Computed values

When a (0001)-oriented slab of Cu2Sn3 intermetallic (~8 Å thick, outermost Cu replaced by Au) is calculated with SG4, the electron work function is 4.17 eV.

When the neutral Sc vacancy (VSc) (site 2 of 3) in Sc5AuAl4 intermetallic (space group P4/mmm, tetragonal) (40-atom supercell, referenced to the pure elements) is calculated with r²SCAN, the energy of formation is 1.24 eV.

We ran B1WC on PbGe3Se3Te (space group Cm, monoclinic) (remark: doubtful: the cells may differ in a second way, such as a distortion that only some of them made, so their differences needn't come from the stated change) and found that its calculated E_gap is 0.82 eV.

We ran HSE06 on a (010)-oriented slab of cesium ruthenium oxide (Cs4RuO4) (thickness: approx. 13 Å, indexing: ordered cell, substitution: S for outermost O) and found that its ionization potential is 2.47 eV.

When a Mn atom occupying a Ru lattice site (MnRu) in lithium lanthanum ruthenium oxide (LiLa2RuO6) (space group C2/m, monoclinic) (1/4 substitution) is calculated with r²SCAN (remark: not the ground state), the calculated largest Eg near the Fermi energy is 0.896 eV and the calculated HOMO-LUMO energy gap ΔEHL is 0.000 eV.

We ran HISS on Fr2PtH2 (space group I4/mmm) and found that its electron effective mass is 0.33 m_0.

We ran r²SCAN+D3(BJ)-ATM on the (110) surface plane of Hf5MoRu4 intermetallic (space group P4/mmm, tetragonal) (t_film = 6.8 Å) (remark: doubtful) and found that its DOS within ~0.2 eV of EF is 0.941 states/eV per atom.

When calcium aluminum germanide (Ca3Al2Ge4) (space group C2/m, monoclinic) is calculated with BLYP (remark: doubtful: it includes the strain energy of another functional's geometry), the E_f is -0.56 eV/atom.

When copper aluminum gallium telluride (Cu3AlGa2Te6) (space group P31m, trigonal) is calculated with OFR2, the DOS within ~0.4 eV of EF is 0.250 states/eV per atom.

We ran rev-vdW-DF2 on BiAsSe2S (space group C2/m, monoclinic) (remark: doubtful: the gap is so narrow that the bands may be crossed or inverted) and found that its calculated E_gap is 0.13 eV.

We ran PBEsol on MgCaSrPSb (space group Cmc2_1, orthorhombic) and found that its cell volume per atom is 27.8 A^3/atom.

When the (100) surface plane of Ga3In2As2Sb3 (space group Imm2, orthorhombic) (t_film = 8.6 Å) is calculated with HSE06, the electron affinity (EA) is 3.90 eV.